We ran DFT-r2SCAN on LiO in P-62m, #189 (+1% uniaxial strain along [1-100]) and found that its mean transverse strain ε<sub>trans</sub> is -0.135 %.